Simulation summary

compound  system  functional  remark  result
clean (0001) facet of Ru  bis(cyclopentadienyl)dimethylhafnium adsorbed on a full inhibitor layer of bis(dimethylamino)dimethylsilane (bound by SiMe2(NMe2)2 → SiC6H17N2* + ½ H2; 1.9 per nm²), less one molecule per cell,, in-plane cell area 1.57 nm²  transition-state theory on optB88-vdW//r2SCAN+rVV10  not checked against measurements; with estimated vibrations  Ea(molecular desorption, 250 °C) in the Arrhenius rate law 1.42 eV; base-10 logarithm of the rate constant for desorption of the intact molecule in s⁻¹ at 150 °C 3.5; base-10 logarithm of the rate constant for desorption of the intact molecule in s⁻¹ at 250 °C 6.7; base-10 logarithm of the rate constant for desorption of the intact molecule in s⁻¹ at 350 °C 8.9
clean (110) facet of W  MoOCl4 adsorbed on a full inhibitor layer of butanethiol (bound by BuSH → C4H9S* + ½ H2; 6.1 per nm²), in-plane cell area 1.48 nm²  transition-state theory on optB88-vdW//r2SCAN+rVV10  not checked against measurements; each molecule is taken to wait as the bound ion; the adsorbed precursor is ionized, so this holds only at about one per cell; with estimated vibrations  Ea(molecular desorption, 400 °C) in the Arrhenius rate law 1.61 eV; base-10 logarithm of the rate constant for desorption of the intact molecule in s⁻¹ at 250 °C 1.0; base-10 logarithm of the rate constant for desorption of the intact molecule in s⁻¹ at 400 °C 4.5; base-10 logarithm of the rate constant for desorption of the intact molecule in s⁻¹ at 550 °C 6.7
F-terminated amorphous HfO2 (6.7 F nm⁻²)  tricarbonyl(2,3-dimethylbutadiene)ruthenium adsorbed, in-plane cell area 1.19 nm²  transition-state theory on ωB97M-V//r2SCAN+rVV10  not checked against measurements; one patch of a glass that a learned potential made; the slab has a lower form  Ea(molecular desorption, 250 °C) in the Arrhenius rate law 1.07 eV; base-10 logarithm of the rate constant for desorption of the intact molecule in s⁻¹ at 150 °C 6.1; base-10 logarithm of the rate constant for desorption of the intact molecule in s⁻¹ at 250 °C 8.6; base-10 logarithm of the rate constant for desorption of the intact molecule in s⁻¹ at 350 °C 10.2; base-10 logarithm of the rate constant for desorption of the intact molecule in s⁻¹ at 450 °C 11.4
bare TiN(100) surface  MoCl5 adsorbed on a full inhibitor layer of trichloro(propyl)silane (bound by Si(nPr)Cl3 → SiC3H7Cl2* + Cl*; 1.7 per nm²), in-plane cell area 1.78 nm²  transition-state theory on optB88-vdW//r2SCAN+rVV10  not checked against measurements; with estimated vibrations  Ea(molecular desorption, 400 °C) in the Arrhenius rate law 2.92 eV; base-10 logarithm of the rate constant for desorption of the intact molecule in s⁻¹ at 250 °C -8.9; base-10 logarithm of the rate constant for desorption of the intact molecule in s⁻¹ at 400 °C -2.6; base-10 logarithm of the rate constant for desorption of the intact molecule in s⁻¹ at 550 °C 1.4
a-SiO2 slab with 4.1 surface OH per nm²  HfCl4 adsorbed on a full inhibitor layer of (dimethylamino)dimethyl(octyl)silane (bound by SiMe2(nOct)(NMe2) + H* → SiC10H23* + C2H7N; 2.8 per nm²), in-plane cell area 1.45 nm²  transition-state theory on HSE06-D3(BJ)//r2SCAN+rVV10  not checked against measurements; one patch of a glass that a learned potential made; the slab has a lower form; with estimated vibrations  Ea(molecular desorption, 250 °C) in the Arrhenius rate law 0.67 eV; base-10 logarithm of the rate constant for desorption of the intact molecule in s⁻¹ at 150 °C 8.5; base-10 logarithm of the rate constant for desorption of the intact molecule in s⁻¹ at 250 °C 10.0; base-10 logarithm of the rate constant for desorption of the intact molecule in s⁻¹ at 350 °C 11.1